{"compound": "IrPtSi2", "space_group": "Pmc21, #26", "system": "superlattice with 1/1 periodicity", "method": "vdW-DF3-opt1", "DOS near EF (about ±0.4 eV) [states/eV per atom]": 0.167}
{"compound": "AgAuTi2", "space_group": "P2/m, #10", "system": "superlattice with 4/4 periodicity", "method": "DFT-LDA", "DOS near EF (about ±0.4 eV) [states/eV per atom]": 1.260, "spin polarization near the Fermi level [%]": 3.07}
{"compound": "CHfMgNb", "space_group": "P2/m, #10", "system": "superlattice with 1/1 periodicity", "method": "r²SCAN", "mean atomic volume [Å³/atom]": 17.0}
{"compound": "CrHf2Zn", "space_group": "P4/mmm, #123", "method": "RPA@r2SCAN", "ΔHf [eV/atom]": -0.06}